{"formula": "Sr3IrO6", "sg": "R-3", "case": "S substituting for O (site 1 of 2), 1 in 24", "xc": "GGA-PBEsol", "remark": "not the ground state", "net μ_spin per cell [Bohr magnetons]": 12, "maximum site-projected spin moment [Bohr magnetons]": 1.302}
{"formula": "Ba12Sr3P2Te13", "sg": "Fmm2", "case": "near configuration", "xc": "vdW-DF2", "remark": "doubtful: the moment doesn't fit the electron count, so bands are partly filled on this k-mesh", "net μ_spin per cell [Bohr magnetons]": 1.881, "maximum site-projected spin moment [Bohr magnetons]": 0.314}
{"formula": "CdZn7S7Se", "sg": "P3m1", "case": "Sb_Se, 1 of 4 replaced", "xc": "SOGGA", "remark": "doubtful: the moment doesn't fit the electron count, so bands are partly filled on this k-mesh", "net μ_spin per cell [Bohr magnetons]": 0.571, "maximum site-projected spin moment [Bohr magnetons]": 0.131}
{"formula": "Ca2ScMoO6", "sg": "C2/m", "case": "N_O (4-fold site), 8.33% N substitution", "xc": "HSE", "net μ_spin per cell [Bohr magnetons]": 1, "maximum site-projected spin moment [Bohr magnetons]": 0.799}
{"formula": "Cd8S4SeTe3", "sg": "P1", "case": "neutral Cd vacancy (site 3 of 8), 32-atom cell", "xc": "GGA-PBEsol", "remark": "doubtful", "net μ_spin per cell [Bohr magnetons]": 0.324, "maximum site-projected spin moment [Bohr magnetons]": 0.072}
{"formula": "CuSiO3", "sg": "Pmma", "case": "Sc substituting for Cu, 8.33% Sc", "xc": "r2SCAN+D3(BJ)", "remark": "not the ground state", "net μ_spin per cell [Bohr magnetons]": 10, "maximum site-projected spin moment [Bohr magnetons]": 0.706}
{"formula": "SiWO5", "sg": "C2/c", "case": "In_Si, 1 of 4 replaced", "xc": "GGA-PBEsol", "net μ_spin per cell [Bohr magnetons]": 1, "maximum site-projected spin moment [Bohr magnetons]": 0.102}
{"formula": "LaLuTa2O8", "sg": "P2", "case": "Hf substituting for Ta (site 2 of 2), 1 in 4", "xc": "BLYP", "net μ_spin per cell [Bohr magnetons]": 0.958, "maximum site-projected spin moment [Bohr magnetons]": 0.298}
{"formula": "RbNaPtF6", "sg": "P312", "case": "neutral H_i, 27-atom simulation cell", "xc": "rev-vdW-DF2", "net μ_spin per cell [Bohr magnetons]": 1, "maximum site-projected spin moment [Bohr magnetons]": 0.607}
{"formula": "Bi2Si3O9", "sg": "P63/m", "case": "Se_Bi, 1 of 4 replaced", "xc": "GGA-PBEsol", "net μ_spin per cell [Bohr magnetons]": 1, "maximum site-projected spin moment [Bohr magnetons]": 0.289}
{"formula": "rubidium difluoroiodate (RbIO2F2)", "sg": "Pca21", "case": "neutral V_F (3-fold site), 24-atom simulation cell", "xc": "LDA", "net μ_spin per cell [Bohr magnetons]": 1, "maximum site-projected spin moment [Bohr magnetons]": 0.143}
{"formula": "HfZrS2Se2", "sg": "P3m1", "case": "Cl substituting for S (site 3 of 4), 1 in 12", "xc": "rVV10", "remark": "doubtful: the moment doesn't fit the electron count, so bands are partly filled on this k-mesh", "net μ_spin per cell [Bohr magnetons]": 0.595, "maximum site-projected spin moment [Bohr magnetons]": 0.102}
{"formula": "gadolinium tantalate (GdTaO4)", "sg": "P2/c", "case": "C_O (3-fold site), 12.5% C substitution", "xc": "LDA+U", "net μ_spin per cell [Bohr magnetons]": 16, "maximum site-projected spin moment [Bohr magnetons]": 6.902}
{"formula": "Mg3MnN3", "sg": "Cmcm", "case": "C_N (6-fold site), 1 of 12 replaced", "xc": "GGA-PBEsol", "net μ_spin per cell [Bohr magnetons]": 1, "maximum site-projected spin moment [Bohr magnetons]": 1.491}
{"formula": "CdZn4Se4Te", "sg": "Cm", "case": "neutral Se vacancy (site 1 of 4), 30-atom cell", "xc": "r2SCAN+D3(BJ)", "net μ_spin per cell [Bohr magnetons]": 0.000, "maximum site-projected spin moment [Bohr magnetons]": 0.000}
{"formula": "strontium scandium oxide (SrSc2O4)", "sg": "Fd-3m, #227", "case": "substitutional Hg on the Sc site, substitution level 1/8", "xc": "r²SCAN", "net μ_spin per cell [Bohr magnetons]": 1, "maximum site-projected spin moment [Bohr magnetons]": 0.207}
{"formula": "delafossite silver aluminate", "sg": "R-3m", "case": "Co_Ag, 1 of 7 replaced", "xc": "GGA-PBEsol", "net μ_spin per cell [Bohr magnetons]": 1.999, "maximum site-projected spin moment [Bohr magnetons]": 1.934}
{"formula": "Pt6CuSb", "sg": "P4/mmm", "case": "Co_Pt (next to 4 Cu and 8 Pt), 1 of 24 replaced", "xc": "HSE", "remark": "doubtful", "net μ_spin per cell [Bohr magnetons]": 3.784}
{"formula": "ScNiAlO4", "sg": "Imma", "case": "neutral V_O (4-fold site), 28-atom simulation cell", "xc": "r2SCAN+rVV10", "remark": "not the ground state", "net μ_spin per cell [Bohr magnetons]": 8, "maximum site-projected spin moment [Bohr magnetons]": 1.666}
{"formula": "MgVF6", "sg": "R-3", "case": "neutral F_i, 32-atom simulation cell", "xc": "HSE12s", "net μ_spin per cell [Bohr magnetons]": 3, "maximum site-projected spin moment [Bohr magnetons]": 0.847}
{"formula": "B3 beryllium sulfide", "case": "Mn_Be, 1 of 27 replaced", "xc": "LDA", "net μ_spin per cell [Bohr magnetons]": 5, "maximum site-projected spin moment [Bohr magnetons]": 3.939}
{"formula": "BaCa2P2", "sg": "P-3m1", "case": "neutral V_Ca, 45-atom simulation cell", "xc": "GGA-PBEsol", "net μ_spin per cell [Bohr magnetons]": 2, "maximum site-projected spin moment [Bohr magnetons]": 0.265}
{"formula": "Cs2CuMnCl6", "sg": "I4/mmm", "case": "neutral V_Cs, 30-atom simulation cell", "xc": "r2SCAN+rVV10", "net μ_spin per cell [Bohr magnetons]": 11, "maximum site-projected spin moment [Bohr magnetons]": 4.006}
{"formula": "CsRbCd2P2", "sg": "P-3m1", "case": "neutral Cd_P, 24-atom simulation cell", "xc": "LDA", "remark": "doubtful: the moment doesn't fit the electron count, so bands are partly filled on this k-mesh", "net μ_spin per cell [Bohr magnetons]": 0.586, "maximum site-projected spin moment [Bohr magnetons]": 0.038}